Within r2SCAN+rVV10, Zn4PF5 [I4/mcm] is found to have a formation energy of -1.85 eV atom⁻¹.
MgO [I4/m] was studied in r2SCAN+rVV10, where its magnetization M equals 0.00 μB per atom.
Within r2SCAN, Sr2ZnGeS5 [Pbca] is found to have a formation energy of -1.48 eV atom⁻¹.
Within r2SCAN, MnCoRhAs [F-43m] is found to have an elastic shear modulus of 58 GPa and a Young's modulus (Y) of 156 GPa.
TiMo4Ga2 [P-1] was studied in r2SCAN, where its mean atomic volume equals 15.2 Å3/atom.
ZrTiCr2As2 [Pmc21] was studied in r2SCAN, where its maximum local magnetic moment equals 2.80 μB, its magnetization equals 0.01 T, its Fermi-level spin polarization magnitude equals 19 % and its energy change from FM to the most stable non-FM ordering equals -212 meV per magnetic atom.
Within r2SCAN, MnFe3B5 [Cmcm] is found to have a mean atomic volume of 8.0 Å3/atom.
Within r2SCAN, Al2ZrN3 [P63mc] is found to have a mean atomic volume of 11.3 Å3/atom.